Simulation summary

* Ga6NP5 (space group C222): GFN1-xTB (tight binding) lowest optical phonon at the zone centre (negative if imaginary) 84.94 cm⁻¹
* ordered GeS0.5Se0.5, 2D sheet: WC lowest optical phonon at the zone centre (negative if imaginary) -95.02 cm⁻¹
* IrCu2Al3 (space group P4/mmm): PET-OMat-S (machine-learned potential) lowest optical phonon at the zone centre (negative if imaginary) 96.99 cm⁻¹
* Ga2AlSbAs2 (space group Imm2): MACE-MPA-0 (machine-learned potential) lowest optical phonon at the zone centre (negative if imaginary) 67.47 cm⁻¹
* Pt2Co2Fe (space group I4/mmm): MACE-MPA-0 (machine-learned potential) lowest optical phonon at the zone centre (negative if imaginary) 65.40 cm⁻¹
* La2RuAlO6 (space group P4/mmm): MACE-MPA-0 (machine-learned potential) lowest optical phonon at the zone centre (negative if imaginary) -187.5 cm⁻¹
* GeSi2 (space group P-3m1), +1% biaxial strain in the (0001) plane: SevenNet-0 (machine-learned potential) lowest optical phonon at the zone centre (negative if imaginary) 77.31 cm⁻¹
* AuScF4 (space group R-3m): PET-MAD-S 1.6+D3(BJ) (machine-learned potential) lowest optical phonon at the zone centre (negative if imaginary) 74.27 cm⁻¹
* Cd2HgS2Se (space group P3m1): PET-OMat-S (machine-learned potential) lowest optical phonon at the zone centre (negative if imaginary) 27.09 cm⁻¹
* PdSr2O3 (space group Immm), (100) in-plane biaxial strain of -0.75%: PBE lowest optical phonon at the zone centre (negative if imaginary) -152.3 cm⁻¹
* wurtzite indium phosphide: MACE-MPA-0 (machine-learned potential) lowest optical phonon at the zone centre (negative if imaginary) 59.35 cm⁻¹
* MgH4As2O8 (space group P-1): SevenNet-0 (machine-learned potential) lowest optical phonon at the zone centre (negative if imaginary) -432.4 cm⁻¹